Simulation summary

| crystal | space group | method | magnetic moment [μ_B/atom] | experimental value |
|---|---|---|---|---|
| monoclinic NaPbCd2Cl8 | P2/m | r2SCAN+rVV10 | 0.07 | - |
| cubic Mg6VH16 | Fm-3m | r2SCAN meta-GGA | 0.00 | - |
| monoclinic K2NaCo2F7 | C2 | r2SCAN+U | 0.00 | - |
| monoclinic Rb5UTe5 | C2/m | r2SCAN+rVV10 | 0.00 | - |
| rhombohedral YMg3Co8 | R3m | r2SCAN meta-GGA | 1.01 | - |
| YMnO3 | P63cm | r2SCAN+U | 0.27 | YMnO3 (hexagonal, P63cm): saturation moment per atom = 0.04 μB (in a saturating field, average per Mn over oxygen-deficient strained film on Al2O3 with coexisting ferromagnetic and antiferromagnetic regions, SQUID magnetometry) |
| hexagonal CeCo4B | P6/mmm | r2SCAN meta-GGA | 0.54 | saturation moment per atom = 0.298 μB (CeCo4B type) |
| triclinic Li2CaPuCl8 | P-1 | r2SCAN+rVV10 | 0.33 | - |
| Tl2InPuS4 | P2/m | r2SCAN+rVV10 | 0.00 | - |
| rhombohedral K3Ce3InS8 | R-3m | r2SCAN+rVV10 | 0.00 | - |
| trigonal Cs3KZn2F9 | P-3m1 | r2SCAN meta-GGA | 0.07 | - |
| orthorhombic CrPd4Au | Pmmm | r2SCAN meta-GGA | 0.00 | - |